Computed values

freestanding (211)-oriented antipolar Pbca Hf₀.₅Zr₀.₅O₂ thin film with a thickness of 5 cation layers, bare slab biaxially strained by +3%, Hf and Zr on alternating cation planes, indices based on a 10.0 × 5.2 × 5.1 Å unit cell by one-shot HSE06 on r2SCAN+rVV10 orbitals and geometries (remark: this method missed its lab check; it may have no barrier to the lower form; only metastable; the k-mesh can miss a band edge) => ionisation energy (from the bulk band edge, face with the higher vacuum level) 7.66 eV, ionisation energy (from the bulk band edge, face with the lower vacuum level) 7.57 eV
isolated slab with 6 metal-atom layers built from bulk P21/c HfO₂ in the (1̄11) orientation, with 2 H2O taken up on each face, doped with 2 N for O and 1 O vacancy per 44 Å² cell, dopants in the middle layers by r2SCAN+rVV10 (remark: not checked against measurements; sensitive to the arrangement of H; the k-mesh can miss a band edge) => ionisation energy (face with the higher vacuum level) 6.52 eV, ionisation energy (face with the lower vacuum level) 6.21 eV, electron affinity (face with the higher vacuum level) 3.00 eV, electron affinity (face with the lower vacuum level) 2.69 eV, calculated band gap (counting any surface states) 3.52 eV